First-principles data

Calculations on Ba3SSe2 [P-3m1, No. 164] with DFT (PBEsol) yield a volume of 34.1 Å³/atom.